Computed values

* slab model of the orthorhombic Pca21 Hf0.5Zr0.5O2 (100) surface (free-standing, 6 cation layers), polar axis c, Hf and Zr in alternate planes, 1×2 cell, bare, doped with 1 Y for Hf and 1 interstitial H per 51 Å² cell, dopants in the second cation layer at the face with the lower vacuum level before doping: r²SCAN+rVV10 (remark: not checked against measurements; includes a move of the H to the surface) solution energy for uptake of bixbyite Y2O3 and H2O and release of monoclinic HfO2 -0.943 eV per Y, doping-induced shift in the vacuum-level offset (high-E_vac side minus low-E_vac side, as assigned before doping) 1.49 eV
* M-phase (P21/c) ZrO2 (-111) film with 6 layers of metal ions and vacuum on both sides, 2×1 supercell, non-passivated, 2 Y_Zr and 1 V_O in each 89 Å² cell, dopants placed in the interior (middle) layers: PBEsol on r²SCAN+rVV10 geometries (remark: not checked against measurements) ΔE_sol (host + bixbyite Y2O3 → doped host + monoclinic ZrO2) 0.662 eV per Y, absolute change in vacuum-level offset upon doping 0.12 eV
* slab model of the orthorhombic Pca21 HfO2 (111) surface (free-standing, 6 cation layers), polar axis ∥ c, per 1×2 cell of 90 Å²: 2 OH⁻ on the positive face, 2 H⁺ on the negative face, 2 Y-for-Hf substitutions, 1 O vacancy, with Y in the surface cation layer at the negative end of the polarization: PBEsol on r²SCAN+rVV10 geometries (remark: not checked against measurements) ΔE_sol (host + bixbyite Y2O3 → doped host + monoclinic HfO2) -0.643 eV per Y
* suspended 6-cation-layer-thick TiO2 membrane cut parallel to the (101) plane of anatase (I41/amd), 2×1 cell, bare, 1 Y_Ti + 1 H_i per 39 Å² cell, dopants in the second cation layer: PBEsol on r²SCAN+rVV10 geometries (remark: not checked against measurements) solution energy (taking up bixbyite Y2O3 and H2O and giving off rutile TiO2) 0.501 eV per Y, doping-induced change in the vacuum level difference (dopant-side surface minus opposite surface) -0.20 eV
* a free-standing (10-10) film of 6 cation layers cut from wurtzite (P63mc) GaN, 2×1 cell, bare, doped with 1 Y for Ga per 33 Å² cell, dopants in the outermost cation layer: PBEsol on r²SCAN+rVV10 geometries (remark: not checked against measurements) solution energy (taking up rock-salt YN and giving off wurtzite GaN) 0.337 eV per Y, doping-induced change in the vacuum level difference (dopant-side surface minus opposite surface) -2.17 eV